Calculated properties

At the r2SCAN+rVV10//rev-vdW-DF2 level, the reaction cyclo[CH(SiH3)CHCHCHCH]* → (Cp)* + SiH3* on Si-terminated Mo5Si3(110) (remark: not checked against measurements) shows a reaction energy (each species adsorbed separately) of -0.29 eV.
At the optB88-vdW//rev-vdW-DF2 level, SiH3Cl* dissociation to SiH3* + Cl* on the (111) face of Si-terminated NiSi2 carrying 1.7 PF3 per nm² (cell cross-section 1.15 nm^2) (remark: not checked against measurements; an adsorbed state may be short-lived) shows a reaction energy (each species adsorbed separately) of -1.02 eV.
At the RPBE//rev-vdW-DF2 level, cleavage of hydrogen from surface-bound AlHCl2, with AlCl2 and H both staying adsorbed, on Ni2Al3(10-11) terminated by aluminum (remark: this method puts whole depositions too far uphill) shows a reaction energy (each species adsorbed separately) of 0.03 eV.
According to rev-vdW-DF2 on r2SCAN+rVV10 geometries, the reaction Si-CH3 + H2S → Si-SH + CH4 of one molecule with one Si-CH3 bond in Si40C44H60 model of a-SiC:H at 42 at% H (for cleavage of one typical Si–C bond of length 1.89 Å, Si center bound to 4 C, departing C bound to 3 H and 1 Si, angles at C of 111°, 111° and 112° to the bond) (remark: the same calculation in r2SCAN+rVV10 missed its lab check on reaction energies; the glass is a bond-switching model) has a reaction energy (from the free gas and the empty glass, with the by-product removed to the gas, negative if favourable) of -0.88 eV.
At the r2SCAN+rVV10//rev-vdW-DF2 level, CH3CH2I* dissociation to CH3CHI* + H* on CO/Ru(0001) with 9.8 CO species/nm² (cell cross-section 1.02 nm^2) (remark: not checked against measurements; an adsorbed state may be short-lived) shows a reaction energy (each species adsorbed separately) of 0.78 eV.
According to r2SCAN+rVV10//rev-vdW-DF2, the PtF6* + H* → PtF5* + HF* step on the (111) surface of Pt (remark: this method puts whole depositions too far uphill) has a reaction energy (each species adsorbed separately) of -0.64 eV.
According to r2SCAN+rVV10, the etch step *RuBr + *Br → RuBr2(g) (the Ru is an adatom, and takes Br from the terrace) on RuAl(110) with 1.0 Br per nm² on its terrace (1.00 nm² cell) (remark: not checked against measurements; its electronic state is in doubt; r2SCAN+rVV10's magnetism here may be an artefact) has a reaction energy (to the adsorbed products, before desorption) of 0.22 eV.
At the r2SCAN+rVV10//rev-vdW-DF2 level, the elementary step CH3CH2I* → CH3CHI* + H* on Br-covered Mo(110) with 5.3 preadsorbed Br atoms per nm² (cell cross-section 1.12 nm^2) (remark: not checked against measurements; an adsorbed state may be short-lived) shows a reaction energy (each species adsorbed separately) of 2.25 eV.
At the rev-vdW-DF2 on r2SCAN+rVV10 geometries level, the reaction Si-O + H2S → Si-SH + H-O of one molecule with one Si-O bond in non-crystalline HfSiO4 (reacting bond 1.61 Å long, chosen for low transition-state and product energies, attacked atom Si bonded to 4 O, leaving atom O bonded to 1 Si and 1 Hf, angle 137° to the bond) (remark: the same calculation in r2SCAN+rVV10 missed its lab check on reaction energies; a learned potential made the glass; other bonds change too; the search is unsure in glasses with a metal; the attacked bond doesn't fully break) shows a reaction energy (from the free gas and the empty glass, negative if favourable) of -0.27 eV.
According to r2SCAN+rVV10//rev-vdW-DF2, the reaction Al(N(CH3)2)(dmap)* → Al(N(CH3)2)* + dmap* on Al/Cu-terminated η2-CuAl(001) (axes b < c < a) (dmap: 1-dimethylamino-2-propoxide) (remark: this method puts whole depositions too far uphill) has a reaction energy (each species adsorbed separately) of 0.54 eV.
According to ωB97M-V//r2SCAN+rVV10, the ligand transfer F* + SiI4 → I* + SiFI3, which hands I to a top Hf atom (originally bonded to 6 F) on HfF4(100) (1.52 nm^2 surface supercell) (remark: not checked against measurements; the product has a lower form) has a reaction energy (from the separated reactants to the separated products) of 0.19 eV and a desorption energy of the gaseous product of 0.97 eV.
At the optB88-vdW//rev-vdW-DF2 level, the reaction Co(tmeda)* → Co(CH3N(CH2)CH2CH2N(CH3)CH3)* + H* on Co/Si-terminated CoSi2(110) (tmeda: tetramethylethylenediamine) (remark: this method puts whole depositions too far uphill) shows a reaction energy (each species adsorbed separately) of 0.06 eV.
At the rev-vdW-DF2//r2SCAN+rVV10 level, the etch step *Ni + *F → NiF(g) (the Ni is an adatom, and takes F from the terrace) on Ni(111) with its terrace covered by 1.2 F per nm² (0.83 nm^2 surface supercell) (remark: not checked against measurements; the open-shell product is less sure) shows a reaction energy (to the separated products) of 3.00 eV and a desorption energy of the gaseous product of 3.16 eV.
At the RPBE//rev-vdW-DF2 level, the reaction Si3H8* → SiH3SiH2* + SiH3* on Ni/Si-terminated NiSi(111) precovered with 1.3 iPr-amd per nm² (1.54 nm² cell, iPr-amd: N,N'-diisopropylacetamidinate) (remark: not checked against measurements; an adsorbed state may be short-lived; only a state on top of the layer, and a chemisorbed one may have been missed; it may split as it lands) shows a reaction energy (each species adsorbed separately) of -0.45 eV.
At the r2SCAN+rVV10//rev-vdW-DF2 level, the decomposition of NH3* to NH2* + H* over Al/Ni-terminated NiAl(110) in the presence of coadsorbed NH (6.4 nm⁻²) (cell cross-section 0.94 nm^2) (remark: not checked against measurements; the surface itself rearranges) shows a reaction energy (each species adsorbed separately) of -0.54 eV.
According to rev-vdW-DF2, the reaction HfH(cyclo[CCHCHCHCH])(NH)* → HfH(cyclo[CCHCHCHCH])* + NH* on Hf/N-terminated HfN(100) (remark: this method puts whole depositions too far uphill) has a reaction energy (each species adsorbed separately) of 2.05 eV.
According to r2SCAN+rVV10//rev-vdW-DF2, the elementary step CH3CH2I* → CH3CHI* + H* on I-covered Ir(111) with 4.8 preadsorbed I atoms per nm² (cell cross-section 1.03 nm^2) (remark: not checked against measurements; an adsorbed state may be short-lived) has a reaction energy (each species adsorbed separately) of 0.11 eV.
At the HSE06-D3(BJ)//r2SCAN+rVV10 level, the etch step (*C)3CH + O(g) → (*C)3C• + OH(g) (O• taking H) on diamond(111):H, one H on each outermost C (0.88 nm^2 surface supercell) (remark: not checked against measurements; other bonds change too) shows a reaction energy (from the separated reactants to the separated products) of -0.13 eV, a reaction energy (from the separated reactants to the adsorbed products, before desorption) of -4.36 eV and a desorption energy of the gaseous product of 4.23 eV.
At the rev-vdW-DF2 level, the reaction Ti(cyclo[CCHCHCHCH])(CH3)2(Cp)* → Ti(CH3)2(Cp)* + cyclo[CCHCHCHCH]* on Si/Ti-terminated Ti5Si3(0001) (remark: this method puts whole depositions too far uphill; the program warned about an electronic state; an adsorbate's ring lies on the surface, and has nearly left its metal) shows a reaction energy (each species adsorbed separately) of -1.84 eV.
At the PBE0-D3(BJ) on r2SCAN+rVV10 geometries level, the reaction As-Se + HF → As-F + H-Se of one molecule with one As-Se bond in non-crystalline As2Se3 (one bond chosen as representative, 2.41 Å long, coordination 3 Se at the attacked As and 2 As at the leaving Se, angle at that Se 94°) (remark: the same calculation in r2SCAN+rVV10 missed its lab check on reaction energies; a learned potential made the glass) shows a reaction energy (from the free gas and the empty glass, negative if favourable) of 0.55 eV.
At the r2SCAN+rVV10//rev-vdW-DF2 level, the reaction Zr(N(CH3)2)* → Zr* + N(CH3)2* on Al-terminated D023-ZrAl3(110) (remark: this method puts whole depositions too far uphill) shows a reaction energy (each species adsorbed separately) of -0.09 eV.
According to rev-vdW-DF2 on r2SCAN+rVV10 geometries, the reaction Si-O + H2 → Si-H + H-O of one molecule with one Si-O bond in non-crystalline Al2SiO5 (at a 1.64 Å scissile bond chosen as representative, where the attacked silicon has 4 O ligands and the leaving oxygen binds 1 Si and 2 Al at 128° and 132° to the bond) (remark: the same calculation in r2SCAN+rVV10 missed its lab check on reaction energies; a learned potential made the glass; other bonds change too; the search is unsure in glasses with a metal) has a reaction energy (from the free gas and the empty glass, negative if favourable) of 1.43 eV.
According to rev-vdW-DF2//r2SCAN+rVV10, the ligand transfer F* + AlCl(CH3)2 → Cl* + AlF(CH3)2, which hands Cl to a top Ga atom (originally bonded to 5 F) on 5-fold site on the GaF3(01-12) surface (2.01 nm^2 surface supercell) (remark: not checked against measurements; the ligand ends on another atom) has a reaction energy (from the most strongly bound state found to the separated products) of 2.23 eV.
At the RPBE//r2SCAN+rVV10 level, the ligand transfer F* + BCl3 → Cl* + BFCl2, which hands Cl to a top Ga atom (originally bonded to 3 F and 2 O) on (010) surface of fluorinated β-Ga2O3, 11.6 F atoms/nm² (1.37 nm^2 surface supercell) (remark: not checked against measurements; the ligand ends on another atom; the surface is metastable, as it has a lower form) shows a reaction energy (from the separated reactants to the separated products) of -0.75 eV.
At the RPBE//r2SCAN+rVV10 level, the reaction MoF6 → MoF5* + F* (dissociative adsorption) on bare Cu(111) (0.88 nm² cell) (remark: not checked against measurements; the path was followed in a higher electronic state) shows a reaction energy (from the separated reactants to the product) of 1.54 eV.
According to PBE0-D3(BJ) on r2SCAN+rVV10 geometries, the reaction Ti-O + CH3OH → Ti-OCH3 + H-O of one molecule with one Ti-O bond in non-crystalline TiO2 (minimum encountered when sampling such bonds) (remark: the same calculation in r2SCAN+rVV10 missed its lab check on reaction energies; a learned potential made the glass; the search is unsure in glasses with a metal; the attacked bond doesn't fully break; includes a lasting rearrangement of the glass) has a reaction energy (from the free gas and the empty glass, negative if favourable) of -0.12 eV.
At the r2SCAN+rVV10//rev-vdW-DF2 level, the reaction Zn(C2H5)(acac)* → Zn(C2H5)* + acac* on Co(0001) (acac: acetylacetonate) (remark: this method puts whole depositions too far uphill; a bond is so stretched that an adsorbate may be little more than its pieces) shows a reaction energy (each species adsorbed separately) of -0.67 eV.
At the optB88-vdW//rev-vdW-DF2 level, the reaction AlH(CH3)2* → Al(CH3)2* + H* on Al/Ir-terminated IrAl(110) precovered with 7.8 CH3 per nm² (1.02 nm² cell) (remark: this method puts whole depositions too far uphill; an adsorbed state may be short-lived) shows a reaction energy (each species adsorbed separately) of -0.27 eV.
At the r2SCAN+rVV10//rev-vdW-DF2 level, AlH(CH3)2* dissociation to AlH(CH3)* and CH3* on Al–Rh-terminated RhAl(110) with an adlayer of 15.8 Al atoms nm⁻² (cell cross-section 1.01 nm^2) (remark: this method puts whole depositions too far uphill; the surface itself rearranges; an adsorbed state may be short-lived) shows a reaction energy (each species adsorbed separately) of 0.05 eV.
According to optB88-vdW//rev-vdW-DF2, AlH(CH3)2I* → AlH(CH3)2* + I* on Al/Cu-terminated θ-CuAl2(101) (remark: this method puts whole depositions too far uphill; a bond is so stretched that an adsorbate may be little more than its pieces) has a reaction energy (each species adsorbed separately) of -0.06 eV.
According to r2SCAN on r2SCAN+rVV10 geometries, the reaction Si-N + HCl → Si-Cl + H-N of one molecule with one Si-N bond in non-crystalline Si2N2O (minimum encountered when sampling such bonds) (remark: the same calculation in r2SCAN+rVV10 missed its lab check on reaction energies; a learned potential made the glass) has a reaction energy (from the free gas and the empty glass, negative if favourable) of -0.96 eV.
At the rev-vdW-DF2 level, the reaction Ti(cyclo[CCHCHCHCH])(N(CH3)2)3* → Ti(N(CH3)2)3* + cyclo[CCHCHCHCH]* on Si/Ti-terminated C54-TiSi2(131) (axes a < b < c) (remark: this method puts whole depositions too far uphill; an adsorbate's ring lies on the surface, and has nearly left its metal) shows a reaction energy (each species adsorbed separately) of -1.97 eV.